DFT results

Within r²SCAN+rVV10, LaBi(100) (Fm-3m) on a ZrTe(11-20) (P-6m2) substrate is found to have a W_sep of 0.88 J/m^2, a minimum atom–atom distance between film and substrate of 3.12 Å and a work function difference (LaBi minus ZrTe) of 0.10 eV.

the NbIr(100) (P4/mmm)/BP(110) (F-43m) interface was studied in r²SCAN+rVV10 with HSE06 band edges (remark: this method failed a lab check: a barrier's change between two metals on one substrate), where its n-type SBH equals 1.32 eV and its p-type SBH equals 0.63 eV.

Al in place of Si at the interface of NiSi(101) on Si(111) (1.95×10¹⁴ per cm²) was studied in HSE06 (remark: an idealized interface; the same calculation in r2SCAN failed its lab check), where its E_seg (from bulk Si) equals -1.72 eV, its ΔE_seg (NiSi bulk → interface) equals -0.29 eV, its transfer energy from bulk Si to bulk NiSi equals -1.42 eV and its dopant-induced shift of the electron Schottky barrier equals 0.03 eV.

Within HSE06 + SOC, the SiGe (Ge content 9.375%)/SiGe (Ge content 46.875%) heterojunction (substrate: Si(110)) is found to have a conduction band offset ΔEc (positive if lower in Si0.90625Ge0.09375) of 0.083 eV, a valence band offset ΔEv (positive if lower in Si0.53125Ge0.46875) of -0.402 eV, a theoretical band gap Eg of Si0.90625Ge0.09375 of 1.039 eV and a theoretical band gap Eg of Si0.53125Ge0.46875 of 0.720 eV.